Calculated properties

PBEsol gives VCrMnGe (vanadium chromium manganese germanide) (F-43m) (remark: doubtful) a near-Fermi-level density of states (DOS, window half-width ≈ 0.4 eV) of 0.738 states/eV per atom, a spin polarisation in the vicinity of the Fermi level of -52.29 % and a largest local magnetic moment (spin contribution) of 1.309 μB. BEEF-vdW predicts that a neutral He interstitial in Ba5Ag3 (Fmmm) (32-atom cell) has a near-Fermi-level density of states (DOS, window half-width ≈ 0.4 eV) of 1.011 states/eV per atom. r2SCAN predicts that a neutral rhodium-on-niobium antisite defect (Rh_Nb) in Nb8RhCo2Sb4 (niobium rhodium cobalt antimonide) (I-42m) (30 atoms/cell) has a near-Fermi-level density of states (DOS, window half-width ≈ 0.4 eV) of 0.712 states/eV per atom. AM05 predicts that LaRu2AlInB (P4mm) has a near-Fermi-level density of states (DOS, window half-width ≈ 0.4 eV) of 0.411 states/eV per atom. PBEsol gives a copper substitutional on zinc (Cu_Zn) in Ca3Ni2Zn2Sb4 (calcium nickel zinc antimonide) (P-3m1) (substitution level 1/6) a near-Fermi-level density of states (DOS, window half-width ≈ 0.4 eV) of 0.548 states/eV per atom. rev-vdW-DF2 gives intermetallic Hf2Zr2Co2In5 (P2/m) a near-Fermi-level density of states (DOS, window half-width ≈ 0.4 eV) of 0.552 states/eV per atom. optB86b-vdW predicts that a tantalum substitutional on vanadium (Ta_V) in intermetallic ZrV4Mo (F-43m) (substitution level 1/16) has a near-Fermi-level density of states (DOS, window half-width ≈ 0.4 eV) of 1.275 states/eV per atom. r²SCAN+D3(BJ) predicts that neutral boron in an interstitial position (B_i) in vanadium digermanide (I4/mmm) (27 atoms/cell) has a near-Fermi-level density of states (DOS, window half-width ≈ 0.4 eV) of 0.387 states/eV per atom. PBEsol gives Sb substituting for Ag in hcp Ag (P63/mmc) (2.08% Sb) a near-Fermi-level density of states (DOS, window half-width ≈ 0.4 eV) of 0.272 states/eV per atom. HISS predicts that Zr3NbC2N2 (R-3m) has a near-Fermi-level density of states (DOS, window half-width ≈ 0.4 eV) of 0.254 states/eV per atom. MS-PBEl gives RhPd3Au5 (Imm2) a near-Fermi-level density of states (DOS, window half-width ≈ 0.4 eV) of 0.965 states/eV per atom. TPSS gives intermetallic Ta9VMo6 (Cm) (far configuration) a near-Fermi-level density of states (DOS, window half-width ≈ 0.4 eV) of 0.919 states/eV per atom.